compound	symmetry	experimental value	functional	result
ScTiN	Imma	-	r²SCAN	ρ 4.14 g/cm³; atomization energy per atom 5.89 eV atom⁻¹; electronic density of states at the Fermi level N(EF) 0.589 per eV per atom
TaSbAs	C2/m	-	r²SCAN	ρ 10.31 g/cm³; atomization energy per atom 4.78 eV atom⁻¹; electronic density of states at the Fermi level N(EF) 0.152 per eV per atom
Li2(BF4)(BH4)	I-42d	-	r²SCAN	ρ 1.43 g/cm³; atomization energy per atom 4.12 eV atom⁻¹
LiBiTi₂O₆	R3	-	r²SCAN	ρ 5.91 g/cm³; energy above the convex hull of competing phases 59 meV/atom; atomization energy per atom 5.67 eV atom⁻¹
Rb₃TeO₄F	P4̄3m	-	r²SCAN	ρ 3.78 g/cm³; energy above the convex hull of competing phases 18 meV/atom; atomization energy per atom 3.66 eV atom⁻¹
Ca₄Pd₇Ge₆	Im3̄m	-	r²SCAN	ρ 7.13 g/cm³; energy above the convex hull of competing phases 30 meV/atom; atomization energy per atom 4.29 eV atom⁻¹; electronic density of states at the Fermi level N(EF) 0.49 per eV per atom
Li₂NiH₄	I4/mmm	-	r²SCAN	ρ 2.46 g/cm³; energy above the convex hull of competing phases -1 meV/atom; atomization energy per atom 2.79 eV atom⁻¹; electronic density of states at the Fermi level N(EF) 0.11 per eV per atom
ThAlB	P6₃/mmc	-	r²SCAN+rVV10	ρ 8.22 g/cm³; energy above the convex hull of competing phases 113 meV/atom; atomization energy per atom 5.87 eV atom⁻¹; electronic density of states at the Fermi level N(EF) 0.17 per eV per atom
RbClO3	R3m	density 3.184 g/cm³ (293 K)	r²SCAN	ρ 3.24 g/cm³; energy above the convex hull of competing phases 97 meV/atom; atomization energy per atom 2.92 eV atom⁻¹
lead sesquioxide (Pb₂O₃)	R3̄	Pb2O3 (monoclinic, P21/c): density 10.05 g/cm³	r²SCAN	ρ 8.61 g/cm³; energy above the convex hull of competing phases 29 meV/atom; atomization energy per atom 3.91 eV atom⁻¹
chromium sulfide chloride (CrSCl)	Pmn2₁	-	r²SCAN+rVV10	ρ 3.50 g/cm³; atomization energy per atom 3.87 eV atom⁻¹
NaTiO(BO₃)	Pnma	-	r²SCAN	ρ 3.12 g/cm³; atomization energy per atom 6.06 eV atom⁻¹
NaMg₂Pt₂	I4/mmm	-	r²SCAN	ρ 7.51 g/cm³; atomization energy per atom 3.68 eV atom⁻¹; electronic density of states at the Fermi level N(EF) 0.272 per eV per atom
NaLuHg₂O₄	Pmma	-	r²SCAN	ρ 8.41 g/cm³; atomization energy per atom 3.95 eV atom⁻¹
LiNi₂Sn₂	P6̄m2	-	PBEsol	ρ 8.01 g/cm³; electronic density of states at the Fermi level N(EF) 0.43 per eV per atom
Cu₄UO₅	I4/m	-	r²SCAN+U	ρ 8.72 g/cm³; energy above the convex hull of competing phases 237 meV/atom; electronic density of states at the Fermi level N(EF) 0.12 per eV per atom
scandium oxychloride (ScOCl)	Cmcm	-	r²SCAN	ρ 2.62 g/cm³; energy above the convex hull of competing phases 6 meV/atom; atomization energy per atom 5.99 eV atom⁻¹
potassium tribromide (KBr₃)	R3̄m	-	r²SCAN+rVV10	ρ 3.65 g/cm³; energy above the convex hull of competing phases 55 meV/atom; atomization energy per atom 2.32 eV atom⁻¹
Sc₂TiIr₅B₂	P4/mbm	-	r²SCAN	ρ 13.67 g/cm³; energy above the convex hull of competing phases -30 meV/atom; atomization energy per atom 7.05 eV atom⁻¹; electronic density of states at the Fermi level N(EF) 0.24 per eV per atom
BaOsO₃	Pm3̄m	-	r²SCAN	ρ 9.54 g/cm³; atomization energy per atom 5.64 eV atom⁻¹; electronic density of states at the Fermi level N(EF) 0.31 per eV per atom
Na₂Te₄O₁₁	Imm2	-	r²SCAN	ρ 4.45 g/cm³; energy above the convex hull of competing phases 78 meV/atom; atomization energy per atom 3.69 eV atom⁻¹
Rb₃Ga₄AsBr₁₂	I23	-	r²SCAN+rVV10	ρ 4.07 g/cm³; energy above the convex hull of competing phases 18 meV/atom
In₂Se₂S	Cc	-	r²SCAN+rVV10	ρ 4.95 g/cm³; atomization energy per atom 3.43 eV atom⁻¹
NaPd₃H	Pm3̄m	-	PBE	ρ 8.42 g/cm³; energy above the convex hull of competing phases 43 meV/atom; atomization energy per atom 3.01 eV atom⁻¹; electronic density of states at the Fermi level N(EF) 0.78 per eV per atom